Simulation summary

We ran r²SCAN molecular dynamics on the Ga primary knock-on atom (PKA) in cubic gallium monophosphide (F-43m, No. 216) (bonded to 4 P, 144-atom cell at 0 K, kicked along [0.27 -0.77 1], 48° from pointing at a bonded neighbour, on a line that passes 0.9 Å from the Ga atom 3.8 Å ahead, one trajectory after a recoil of 13.1 eV) and found that its excess potential energy over the defect-free crystal at t = 6.77 fs is 0.73 eV, its excess potential energy over the defect-free crystal at t = 8.69 fs is 1.13 eV, its excess potential energy over the defect-free crystal at t = 12.65 fs is 1.97 eV, its excess potential energy over the defect-free crystal at t = 18.93 fs is 2.85 eV, its excess potential energy over the defect-free crystal at t = 25.66 fs is 3.47 eV and its excess potential energy over the defect-free crystal at t = 40.69 fs is 6.04 eV.